Simulation summary

According to HSE06-D3(BJ)//r2SCAN+rVV10, the reaction Si-H* + RuCp2 → Si-Ru(C5H5)* + CpH (RuCp2 = bis(cyclopentadienyl)ruthenium) on β-Si₃N₄(0001) surface terminated with 6.0 Si-H and 6.0 NH groups per nm² (simulation cell cross-section 1.50 nm²) (remark: r2SCAN+rVV10 missed its lab check on barriers; a lower path may exist) has an activation energy from the adsorbed state of 2.76 eV and a ΔETS (vs. separated reactants) of 1.99 eV.

At the HSE06-D3(BJ)//r2SCAN+rVV10 level, the reaction Ru(CO)3(tmm·H)* + H2 → RuH(CO)3* + tmm·H2 on amorphous WO3 with 4.1 OH per nm² (a model of tungsten's native oxide), carrying the product of O-H* + Ru(tmm)(CO)3 → O-Ru(CO)3(tmm·H)* (1.46 nm² cell) (remark: not checked against measurements; a higher saddle may lie on the way; an approximate top, which may be no true saddle; one patch of a glass that a learned potential made) shows an activation energy from the adsorbed state of 1.25 eV and a ΔETS (vs. separated reactants) of 1.15 eV.

At the rev-vdW-DF2//r2SCAN+rVV10 level, the reaction Mo(CO)6 → Mo(CO)5* + CO on hydroxylated wurtzite ZnO(0001) (5.6 bridging OH/nm²) (simulation cell cross-section 1.08 nm²) (remark: r2SCAN+rVV10 missed its lab check on barriers; the polar slab has an unscreened field) shows an activation energy from the adsorbed state of 0.90 eV and a ΔETS (vs. separated reactants) of 0.58 eV.

According to optB88-vdW//r2SCAN+rVV10, the reaction Hf(OiPr)4 → C12H27HfO4* + H* (by C-H scission; Hf(OiPr)4 = tetraisopropoxohafnium) at a full inhibitor layer of (dimethylamino)trimethylsilane (bound by SiMe3(NMe2) → SiC5H14N* + ½ H2; 1.9 per nm²) on clean Ru(0001) surface (simulation cell cross-section 1.57 nm²) (remark: not checked against measurements; an unconfirmed saddle; the inhibitors move aside, over an unknown barrier) has an activation energy from the adsorbed state of 0.92 eV.

At the r2SCAN+rVV10 level, the reaction Mo(PhEt)2 → Mo(PhEt)* + PhEt (Mo(PhEt)2 = bis(ethylbenzene)molybdenum) on amorphous SiO₂ functionalized with 4.1 Si-CH₃ groups per square nanometer (simulation cell cross-section 1.45 nm²) (remark: this method missed its lab check on barriers; a higher saddle may lie on the way; a lower path may exist; an unconfirmed saddle; may include the release of crowding strain; one patch of a glass that a learned potential made; the slab may have a lower form) shows an activation energy from the adsorbed state of 1.75 eV and a ΔETS (vs. separated reactants) of 1.04 eV.

At the r2SCAN+rVV10 level, the reaction F* + Hf(NEtMe)4 → NEtMe* + HfF(NEtMe)3 (Hf(NEtMe)4 = tetrakis(ethylmethylamido)hafnium) on TiN(111), with a full layer of F in the places of the next N (0.93 nm² cell) (remark: this method missed its lab check on barriers; a higher saddle may lie on the way; a structure isn't fully relaxed; crowded by its periodic images) shows an activation energy from the adsorbed state of 1.87 eV and a ΔETS (vs. separated reactants) of 0.88 eV.

According to rev-vdW-DF2//r2SCAN+rVV10, the reaction Mo(cht)(CO)3 → C10H7MoO3* + H* (by C-H scission; Mo(cht)(CO)3 = tricarbonyl(cycloheptatriene)molybdenum) on clean Co(0001) surface (simulation cell cross-section 0.84 nm²) (remark: r2SCAN+rVV10 missed its lab check on barriers; a higher saddle may lie on the way; a lower path may exist; crowded by its periodic images; other bonds change too) has an activation energy from the adsorbed state of 0.96 eV and a ΔETS (vs. separated reactants) of -1.69 eV.

At the optB88-vdW//r2SCAN+rVV10 level, the reaction HfCp(OMe)3 → Hf(C5H5)(OMe)2* + OMe* (HfCp(OMe)3 = (cyclopentadienyl)trimethoxohafnium) on bare cubic TaN(100), distorted (1.54 nm² cell) (remark: r2SCAN+rVV10 missed its lab check on barriers; a structure isn't fully relaxed; its electronic state is in doubt; the ideal slab's distortion is peculiar to this cell) shows an activation energy from the adsorbed state of 1.78 eV and a ΔETS (vs. separated reactants) of -2.40 eV.

According to rev-vdW-DF2//r2SCAN+rVV10, the reaction WOCl4 → WOCl3* + Cl* at a full inhibitor layer of aniline (bound by aniline → C6H6N* + ½ H2; 2.7 per nm²) on clean W(110) surface (simulation cell cross-section 1.48 nm²) (remark: not checked against measurements; from a constrained structure, not a true saddle; the adsorbed precursor is ionized, so this holds only at about one per cell) has an activation energy from the adsorbed state of 0.42 eV.

At the r2SCAN+rVV10 level, the reaction O-H* + HfCpCl3 → O-HfCl3* + CpH (HfCpCl3 = trichloro(cyclopentadienyl)hafnium) on disordered RuO₂ layer on Ru(0001), with 3.8 OH per nm² (a model of ruthenium's native oxide) (simulation cell cross-section 1.57 nm²) (remark: this method missed its lab check on barriers; a structure isn't fully relaxed; includes a change of the surface's moments; one patch of a glass that a learned potential made) shows an activation energy from the adsorbed state of 1.13 eV.

According to ωB97M-V//r2SCAN+rVV10, the reaction Ru(EtCp)* + H2 → RuH(EtCp)* + H* (with that H on an atom that held the fragment) on amorphous Al₂O₃ at 7.2 OH·nm⁻² bearing the O-Ru(EtCp)* species left when Ru(EtCp)(dmpd) reacts with O-H* and loses its dmpd ligand as Hdmpd (simulation cell cross-section 1.11 nm²) (remark: not checked against measurements; a bond of the adsorbed molecule is much longer than in the gas; one patch of a glass that a learned potential made; the slab has a lower form) has an activation energy from the adsorbed state of 1.03 eV.

According to RPBE//r2SCAN+rVV10, the reaction CH3O3S* + H2 → MeSO3H + H* at a full inhibitor layer of methanesulfonic acid (bound by MeSO3H → CH3SO3* + ½ H2; 5.9 per nm²) on bare Mo(110) (1.54 nm² cell) (remark: r2SCAN+rVV10 missed its lab check on layers' densities and losses; a higher saddle may lie on the way; an unconfirmed saddle) has an activation energy from the adsorbed state of 1.00 eV, a ΔETS (vs. separated reactants) of 1.18 eV and a max ΔE‡ from a minimum on the path of 1.18 eV.